AuC2Cr4Ge (P-6m2, No. 187), (11-20) slab, t_film = 5.8 Å
functional: HSE06
theoretical energy band gap: 0.00 eV

BaF5Ga (C2/c, No. 15)
functional: HSE06
theoretical energy band gap: 8.24 eV

F3N2OSr6 (C2/m, No. 12), (010) slab, t_film = 11.1 Å
functional: HSE06
theoretical energy band gap: 0.00 eV

Sc2PBi (P63/mmc), (11-20) surface, 5.7 Å film
functional: HSEsol+SOC
theoretical energy band gap: 0.15 eV

AuIn4PdSr2 (Amm2, No. 38), (010) slab, t_film = 9.1 Å
functional: HSE06
theoretical energy band gap: 0.00 eV

Co2PdCuO (P4/mmm)
functional: PBEsol+DMFT
theoretical energy band gap: 0.00 eV

MgCdHg2Te4 (R3m)
functional: HSE12
theoretical energy band gap: 1.00 eV

LaHfRh2 (P4/mmm)
functional: HSE06
theoretical energy band gap: 0.00 eV

SbSeZr (Immm, No. 71)
functional: TASK
theoretical energy band gap: 0.00 eV

AlF6LiRb2 (P-3m1, No. 164), (11-20) slab, t_film = 11.7 Å
functional: HSE06
theoretical energy band gap: 7.43 eV

Cr2Fe6Mn3Mo (Immm, No. 71)
functional: r2SCAN
remark: doubtful
theoretical energy band gap: 0.00 eV

GaLaRh (P-62m, No. 189), (10-10) slab, t_film = 18.4 Å
functional: HSE06
theoretical energy band gap: 0.00 eV

Cs3FH2 (Immm, No. 71), (001) slab, t_film = 6.5 Å
functional: HISS+SOC
theoretical energy band gap: 2.96 eV

S4TeZr (P2/m, No. 10), sheet, 1-layer
functional: HSE06+D3
theoretical energy band gap: 1.83 eV

SrAgCu2Sb2 (P-3m1), (10-10) surface, 15.2 Å film
functional: WC
theoretical energy band gap: 0.00 eV

CdHg2Se4Sn (I-42m, No. 121)
functional: r2SCAN
theoretical energy band gap: 0.29 eV